First-principles data

## MoSeTe (Pm)
rev-vdW-DF2 results
hole mass (harmonic mean over directions): 1.318 m_e

## AlB3P4 (Amm2)
r2SCAN results
hole mass (harmonic mean over directions): 0.488 m_e

## BaPbZr2O6 (Cm), -2.25% biaxial strain in the (100) plane
mBJ results
hole mass (harmonic mean over directions): 1.778 m_e

## CdF2, sheet, +1% biaxial strain in its plane
PBE results
remark: doubtful
hole mass (harmonic mean over directions): 2.941 m_e

## Sr2ZrSnO6 (P4/m)
LAK results
hole mass (harmonic mean over directions): 1.176 m_e

## KLaTi2O6 (Amm2), [100], [001] shear strain component = +3.38%
revTPSS results
remark: doubtful
hole mass (harmonic mean over directions): 1.259 m_e

## ZrCl4 (P2/c)
LDA results
remark: doubtful
hole mass (harmonic mean over directions): 1.367 m_e

## ordered CdSn0.5Ge0.5O3 (R3), +1.6% (0001) biaxial strain
PBE results
remark: doubtful
hole mass (harmonic mean over directions): 3.070 m_e
energy relative to the unstrained cell: 5.802 meV/atom

## Rb2KAlF6 (Fm-3m)
optB88-vdW results
remark: doubtful
hole mass (harmonic mean over directions): 6.509 m_e

## ordered Mg0.875Zn0.125O (Cmmm), -2.25% axial strain in the [100] direction
LDA results
remark: doubtful
hole mass (harmonic mean over directions): 1.786 m_e

## ScInAl2O6 (P-3m1), at 3 gigapascals
PBEsol results
hole mass (harmonic mean over directions): 1.553 m_e

## SnSi3O8 (P3m1), on the lattice of GeSi3O8
PBEsol results
remark: doubtful
hole mass (harmonic mean over directions): 2.239 m_e

## LuNiP (F-43m)
PBEsol results
hole mass (harmonic mean over directions): 0.234 m_e
shear modulus (Hill average): 55.89 GPa
Young's modulus (Hill average): 146.9 GPa
elastic constant C11: 224.2 GPa
elastic constant C12: 85.80 GPa

## Ba3ZrTi2O9 (Amm2)
r2SCAN results
remark: doubtful
hole mass (harmonic mean over directions): 1.450 m_e

## ZnSnO2 (P4mm)
PBE+D2 results
remark: doubtful
hole mass (harmonic mean over directions): 1.584 m_e

## Ca2MgH4Sb2O10 (P-1)
PBEsol results
remark: doubtful
hole mass (harmonic mean over directions): 4.088 m_e

## ordered Ge1.5SnSi0.5N4 (Pm), +1% axial strain in the [100] direction
PBEsol+D3(BJ) results
remark: doubtful
hole mass (harmonic mean over directions): 3.972 m_e

## HfSnSe4 (P-3m1), -0.8% (0001) biaxial strain
optB88-vdW results
hole mass (harmonic mean over directions): 0.274 m_e

## Ba2InNbO6 (Amm2)
revPBE results
remark: doubtful
hole mass (harmonic mean over directions): 0.672 m_e

## Li8PbO6 (R-3), +1.6% uniaxial strain along [0001]
PBEsol results
remark: doubtful
hole mass (harmonic mean over directions): 1.511 m_e

## B2NP (Cm), +1.5% biaxial strain in the (001) plane
PBE results
hole mass (harmonic mean over directions): 0.407 m_e

## demicheleite-(Cl) (BiSCl) (Pnma)
r2SCAN+D3(BJ) results
hole mass (harmonic mean over directions): 0.771 m_e

## ordered In0.75Ga0.25Te0.375Se0.625 (Pm)
PBE results
remark: doubtful: the gap is so narrow that the bands may be inverted
hole mass (harmonic mean over directions): 0.126 m_e

## La2ScAlO6 (I4/m), +3% biaxial strain parallel to (001), zero out-of-plane strain
PBE results
remark: doubtful
hole mass (harmonic mean over directions): 3.306 m_e